transition-state theory on ωB97M-V//r2SCAN+rVV10 run on a-HfO2 with a surface OH coverage of 6.7 per nm², reaction O-H* + Hf(NMe2)4 → O-Hf(NMe2)3* + HNMe2 (Hf(NMe2)4 = tetrakis(dimethylamido)hafnium) at a full inhibitor layer of FC6H4NH2 (bound by FC6H4NH2 + OH* → C6H5NF* + H2O; 3.3 per nm²), 1.19 nm² cell, gas at 10 Pa (remark: not checked against measurements; a surface atom is drawn up, over an unknown barrier; from a constrained structure, not a true saddle; one patch of a glass that a learned potential made; the inhibitors move aside, over an unknown barrier; with estimated vibrations) finished: kB T² d ln k/dT for the reaction from the adsorbed state at 250 °C = 0.91 eV, log10 of the surface reaction rate constant relative to the adsorbed state, k in s⁻¹, T = 250 °C = 1.2, log kb (base 10, backward reaction, s⁻¹) at 250 °C = 7.2, log10 of the reactive sticking coefficient at 250 °C = -10.0
r2SCAN+rVV10 run on clean W(110), reaction Hf(MeCp)2Me(OMe) → C14H19HfO* + H* (by C-H scission; Hf(MeCp)2Me(OMe) = methoxo(methyl)bis(methylcyclopentadienyl)hafnium) at a full inhibitor layer of butanethiol (bound by BuSH → C4H9S* + ½ H2; 6.1 per nm²), less one molecule per cell,, 1.48 nm² cell (remark: not checked against measurements; an unconfirmed saddle; the reference layer relaxed to a lower form) finished: ETS relative to the separated reactants = 1.56 eV, reaction barrier from the adsorbed state = 2.28 eV, ETS(inhibited) − ETS(uninhibited), each at its best site = 4.50 eV
transition-state theory on optB88-vdW//r2SCAN+rVV10 run on bare TiN(100) surface, reaction [C3H7O]* + MoO2Cl2 → Cl* + [C3H7O]MoO2Cl at a full inhibitor layer of isopropanol (bound by iPrOH → C3H7O* + ½ H2; 5.0 per nm²), 1.78 nm² cell, gas at 10 Pa (remark: not checked against measurements; from a constrained structure, not a true saddle; in the adsorbed product the ligand only bridges to the surface; its electronic state is in doubt; the adsorbed precursor is ionized, so this holds only at about one per cell; the products lie above the transition state; the top may be a constrained point on the way into the layer; with estimated vibrations) finished: log10 of the net turnover frequency in s⁻¹ at 250 °C, neglecting competing reactions = -6.0, log10 of the net turnover frequency in s⁻¹ at 400 °C, neglecting competing reactions = -5.2, log10 of the net turnover frequency in s⁻¹ at 550 °C, neglecting competing reactions = -4.6
transition-state theory on rev-vdW-DF2//r2SCAN+rVV10 run on bare Ru(0001), reaction [C9H15N2]* + Hf(NMe2)4 → NMe2* + [C9H15N2]Hf(NMe2)3* (Hf(NMe2)4 = tetrakis(dimethylamido)hafnium) at a full inhibitor layer of 1,3-diisopropylimidazol-2-ylidene (bound by IiPr → C9H15N2* + ½ H2; 1.9 per nm²), 1.57 nm² cell, gas at 10 Pa (remark: not checked against measurements; from a constrained structure, not a true saddle; the final products' energy is unknown; with estimated vibrations) finished: log10 of the net turnover frequency in s⁻¹ at 150 °C, neglecting competing reactions = -50.3, log10 of the net turnover frequency in s⁻¹ at 250 °C, neglecting competing reactions = -42.0, log10 of the net turnover frequency in s⁻¹ at 350 °C, neglecting competing reactions = -36.3
transition-state theory on r2SCAN+rVV10 run on bare Cu(111), bis(1-dimethylamino-2-propoxo)copper adsorbed, 1.48 nm² cell (remark: a lower, reacted state exists) finished: Arrhenius Ea for molecular desorption at 250 °C = 2.62 eV, log₁₀ of the Arrhenius prefactor for desorption of the intact molecule, in s⁻¹, at 250 °C = 18.5, log10 of the molecular desorption rate constant in s⁻¹ at 150 °C = -12.7, log10 of the molecular desorption rate constant in s⁻¹ at 250 °C = -6.7, log10 of the molecular desorption rate constant in s⁻¹ at 350 °C = -2.7, log10 of the molecular desorption rate constant in s⁻¹ at 450 °C = 0.2
optB88-vdW//r2SCAN+rVV10 run on amorphous SiO2 with 4.1 OH per nm², reaction O-H* + AlH3(NMe3) → O-AlH2(NMe3)* + H2 (AlH3(NMe3) = trihydrido(trimethylamine)aluminium), 1.45 nm² cell (remark: not checked against measurements; one patch of a glass that a learned potential made; the slab has a lower form) finished: ΔEr for forming the adsorbed products from the non-interacting reactants = -2.55 eV, overall reaction energy, separated reactants to separated products = -2.45 eV, gaseous product desorption energy = 0.10 eV
r2SCAN+rVV10 run on a-Al2O3 with a surface OH coverage of 7.2 per nm², full inhibitor layer of trimethoxy(phenyl)silane (bound by SiPh(OMe)3 + H* → SiC8H11O2* + CH4O), 1.11 nm² cell, 1.8 molecules per nm² (remark: this method missed its lab check on layers' densities and losses; one patch of a glass that a learned potential made; sensitive to the site; the full layer is bonded otherwise than a lone molecule; the slab has a lower form) finished: mean reaction energy, ΔE_rxn, per molecule = -1.09 eV